Computed values

Gd-Li compound GdLi [Pm-3m, #221], (110) face, 5.2 Å film
functional: PW91
net spin moment: 4.0 μ_B/atom